Calculated properties

CsTaB2O6 (Pmn21) by HSE06 => calculated bandgap energy 5.0 eV
KBiO3 (R-3) by PBE => calculated bandgap energy 1.2 eV; vs measured: KBiO3 (phase not stated): band gap = 2.04 eV
ThHf2N2 (R-3m) by r2SCAN => calculated bandgap energy 0.0 eV
Na2ZnS2 (P-4m2) by HSE06 => calculated bandgap energy 2.9 eV